DFT results

With PET-OMat-S (machine-learned potential), we obtain for Co<sub>2</sub>PdSi<sub>6</sub> [#164] a bulk elastic modulus of 140 GPa. With MACE-MPA-0 (machine-learned potential), we obtain for VNF [Cmmm] (remark: not the ground state) a bulk elastic modulus of 186 GPa.